When the (10-12) surface plane of Ta<sub>2</sub>Ga<sub>2</sub>C (tantalum gallium carbide) in P6<sub>3</sub>/mmc is calculated with r2SCAN+rVV10, the surface energy is 2.24 J/m2.
We ran r²SCAN on TiBe2 in P6/mmm and found that its net magnetic moment is 0.00 μB/atom.